DFT results

According to GGA-PBEsol, LaCuGaAl2 in Imm2, #44 has an intrinsic resistivity at 300 K of 15.4 μΩ cm.

According to r²SCAN+rVV10, NiPtAl2 in I-4m2, #119 has an E_f of -0.79 eV atom⁻¹.

According to PBEsol+D3(BJ), Zn2Al in Cmcm, #63 has a calculated bandgap of 0.00 eV.

At the r2SCAN meta-GGA level, AlGa3P3As in R3m, #160 shows an E_f of -0.55 eV atom⁻¹.

According to GW (G₀W₀@HSE06), V2MoO8 in Cmm2, #35 has a calculated min. direct gap of 3.047 eV.

According to HSE06 hybrid DFT, Sr4CdHgAs4 in Cm has a calculated min. direct gap of 0.863 eV.

According to r2SCAN meta-GGA, YCd2NbO6 in R3, #146 has an electron band mass of 0.46 m_0.

According to AM05, RbNa2As in Fm-3m, #225 has an electron band mass of 0.05 m_0.

At the r2SCAN meta-GGA level, MgHf2C in R-3m, #166 shows a density ρ of 9.053 g/cc, a nearest-neighbor distance averaged over all atoms of 2.507 Å, an a-axis lattice constant of 3.274 Å, a unit-cell edge length c of 23.31 Å and a mean bond length between the Hf site and its 3 nearest neighbours of 2.258 Å.

According to HSE06 hybrid DFT, HfNiP in P-6m2, #187 (under biaxial strain of +2.4% in the (0001) plane, other dimensions fixed) has an electronic density of states near the Fermi level (within about 0.2 eV) of 0.446 states/eV per atom, a ⟨vF⟩ of 5.112 10⁵ m/s, a strain energy of 26.17 meV per atom and a mean in-plane stress σ∥ (positive = tensile) of 11.44 GPa.

According to PET-OMat-S (machine-learned potential), CrZrWN3 in P3m1 has a wavenumber of the lowest-lying optical phonon at the Brillouin zone centre (negative if imaginary) of 62.06 cm-1.

According to r2SCAN meta-GGA, ZnIn2SiN4 in I-42m, #121 has a volume of 12.7 Å3/atom.

At the GGA-PBEsol level, InGaAl2N4 in R-3m, #166 (+2% (0001) biaxial strain) shows a strain energy of 12.88 meV per atom and a mean in-plane stress σ∥ (positive = tensile) of 10.44 GPa.

At the r2SCAN meta-GGA level, Hf3MoGa2 in P2/m, #10 shows an electronic density of states near the Fermi level (within about 0.4 eV) of 0.332 states/eV per atom and a highest zone-center phonon frequency of the computed cell of 234.1 cm-1.

In the lab, unstrained Mn3Si (Fm-3m) shows a band gap of 0 eV (metallic, no gap). At the r2SCAN meta-GGA level, Mn3Si (trimanganese silicide) in Pm-3m, #221 (cell parameters taken from Mn3Ge) shows a calculated bandgap of 0.00 eV.

According to HSE06 hybrid DFT, Na7LiO4 in Imm2 has a density ρ of 2.090 g/cc, a nearest-neighbor distance averaged over all atoms of 2.162 Å, an a-axis lattice constant of 7.114 Å, a cell parameter along the b axis of 7.374 Å, a unit-cell edge length c of 7.023 Å and a mean Li–neighbor distance (3 nearest neighbors) of 2.029 Å.

At the r2SCAN meta-GGA level, LaAuZn2Ga in F222, #22 shows an electronic density of states near the Fermi level (within about 0.4 eV) of 0.573 states/eV per atom and a highest zone-center phonon frequency of the computed cell of 221.0 cm-1.

At the PET-MAD-S 1.6+D3(BJ) (machine-learned potential) level, montroydite (HgO) in Pnma shows an energy per atom referenced to the P3221 structure of -1.43 meV per atom.

At the r2SCAN meta-GGA level, Hf2Ti2O in P4/mmm, #123 (cell parameters taken from Hf2Zr2O) shows an electronic density of states near the Fermi level (within about 0.2 eV) of 0.715 states/eV per atom.

According to BEEF-vdW, Ag4Zn2SnGeS8 in P1, #1 has an E_f of -0.44 eV atom⁻¹.

According to GGA-PBEsol, Be3ZnSe4 in P-43m, #215 (at 8 GPa) has a static dielectric constant κ of 8.0.

According to r2SCAN meta-GGA, Ba4PI4Br in C2/m, #12 has a density ρ of 4.168 g/cc, a nearest-neighbor distance averaged over all atoms of 3.349 Å, an a-axis lattice constant of 21.46 Å, a cell parameter along the b axis of 4.844 Å, a unit-cell edge length c of 9.274 Å and a lattice angle β of the conventional cell of 105.2 °.

According to MACE-MPA-0 (machine-learned potential), MgHgO2 in R-3m (remark: without LO-TO splitting) has an ω_max(Γ) of 643 cm-1.

At the HISS level, Ba4GeP in P4/mmm, #123 shows a bulk modulus B0 of 28 GPa.